Calculations on Fe substituting for Ni in Nb3Ni [Pm-3n] (1 in 8) with DFT-PBEsol yield a density of states within about 0.4 eV of the Fermi level of 1.085 states/eV per atom.
With hybrid DFT (HSE06), we obtain for a neutral P vacancy (site 2 of 2) in monoclinic As2 P3 Sb1 Sc6 [C2/m, no. 12] (36-atom cell) a density of states within about 0.4 eV of the Fermi level of 0.158 states/eV per atom.
Calculations on orthorhombic Al6 Cr3 Fe2 [Immm, no. 71] with DFT (r2SCAN) yield a density of states within about 0.4 eV of the Fermi level of 0.411 states/eV per atom, a spin polarisation near the Fermi level of -21.31 % and a largest spin moment on one atom of 3.313 μB.
With r²SCAN+rVV10, we obtain for NaCl-type HgS a density of states within about 0.4 eV of the Fermi level of 0.379 states/eV per atom.
With DFT-PBEsol, we obtain for neutral Ta on the Nb site in rhombohedral C4 Hf2 Nb1 Ta1 [R3̄m, no. 166] (32-atom cell) a density of states within about 0.4 eV of the Fermi level of 0.286 states/eV per atom.
With LAK, we obtain for tetragonal Au1 O4 Se1 [I4̄, no. 82] (remark: doubtful: the average over energy may be far from the value at the Fermi level itself, and can even change the other way) a density of states within about 0.4 eV of the Fermi level of 0.464 states/eV per atom.
Calculations on monoclinic Br4 I4 La3 Sc1 [Cm, no. 8] with HSE06+D3(BJ) yield a density of states within about 0.4 eV of the Fermi level of 0.453 states/eV per atom and an energy of mixing from ScIBr and LaIBr in the P21/m structure of 9.790 meV/atom.
Calculations on substitutional Ti on the W site in D019 WCo₃ (1 in 6) with r²SCAN+rVV10 yield a density of states within about 0.4 eV of the Fermi level of 0.571 states/eV per atom, a spin polarisation near the Fermi level of -10.09 %, a net spin moment of the cell of 8.181 μB and a largest spin moment on one atom of 0.691 μB.
Calculations on cubic B1 Mn2 Rh6 [Fm3̄m, no. 225] with hybrid DFT (HSE06) yield a density of states within about 0.4 eV of the Fermi level of 0.583 states/eV per atom, a spin polarisation near the Fermi level of -0.64 % and a largest spin moment on one atom of 4.405 μB.
Calculations on substitutional Ti on the vanadium site in tetragonal Co1 Ir2 V1 [P4/mmm, no. 123] (1 in 8) with hybrid DFT (HSE06) yield a density of states within about 0.4 eV of the Fermi level of 0.345 states/eV per atom.
Calculations on neutral Au on the Sn site (site 1 of 3) in trigonal Au4 Ga3 Sn3 [P3m1, no. 156] (40-atom cell) with DFT (r2SCAN) yield a density of states within about 0.4 eV of the Fermi level of 0.349 states/eV per atom.
Calculations on a neutral In vacancy (site 6 of 6) in In3N2As [Cm] (36-atom cell) with hybrid DFT (HSE06) yield a density of states within about 0.4 eV of the Fermi level of 0.089 states/eV per atom.
With DFT (r2SCAN), we obtain for substitutional Sb on the As site in trigonal As1 B2 In1 P2 [P3m1, no. 156] (1 in 4) a density of states within about 0.4 eV of the Fermi level of 0.121 states/eV per atom.
Calculations on a neutral Y-on-Pd antisite (site 4 of 5) in Y3TaPd12 [P4/mmm] (32-atom cell) with rMS-RPBEl yield a density of states within about 0.4 eV of the Fermi level of 0.263 states/eV per atom.
With DFT (r2SCAN), we obtain for substitutional Cr on the Fe site in cubic Fe3 Ga1 [Pm3̄n, no. 223] (1 in 24) (remark: doubtful) a density of states within about 0.4 eV of the Fermi level of 0.552 states/eV per atom, a spin polarisation near the Fermi level of -27.99 %, a net spin moment of the cell of 55.38 μB and a largest spin moment on one atom of 2.821 μB.
With r²SCAN+rVV10, we obtain for orthorhombic Cu2GeSe3 [Imm2] a density of states within about 0.4 eV of the Fermi level of 0.161 states/eV per atom.
Calculations on neutral interstitial B in trigonal Pd1 Pt2 Zn3 Zr3 [P31m, no. 157] (27-atom cell) with hybrid DFT (HSE06) yield a density of states within about 0.4 eV of the Fermi level of 0.447 states/eV per atom.
With r²SCAN+rVV10, we obtain for Fe4CoGe2 [R-3m] a density of states within about 0.4 eV of the Fermi level of 0.567 states/eV per atom, a spin polarisation near the Fermi level of -35.32 % and a largest spin moment on one atom of 2.759 μB.
With DFT (LDA), we obtain for PuSi [Pnma] a density of states within about 0.4 eV of the Fermi level of 2.891 states/eV per atom, a spin polarisation near the Fermi level of 79.53 % and a largest spin moment on one atom of 4.899 μB.
Calculations on monoclinic Bi1 Cu2 O3 [P2₁/c, no. 14] with BEEF-vdW yield a density of states within about 0.4 eV of the Fermi level of 0.428 states/eV per atom.
Calculations on neutral Mo on the Te site (site 4 of 4) in orthorhombic Mo3 Te8 Ti1 [Pmm2, no. 25] (24-atom cell) with r²SCAN+rVV10+SOC yield a density of states within about 0.4 eV of the Fermi level of 0.524 states/eV per atom.
Calculations on a neutral Mg interstitial in Mg2AgGeTe4 [I-42m] (32-atom cell) with OFR2 yield a density of states within about 0.4 eV of the Fermi level of 0.168 states/eV per atom.
Calculations on orthorhombic C6 Mo1 Si4 Zr1 [Pmm2, no. 25] with r²SCAN+SOC yield a density of states within about 0.4 eV of the Fermi level of 0.182 states/eV per atom.
With DFT (r2SCAN), we obtain for substitutional Sc on the Nb site in rhombohedral Ga1 Nb2 Zn3 [R3̄m, no. 166] (1 in 8) a density of states within about 0.4 eV of the Fermi level of 0.459 states/eV per atom.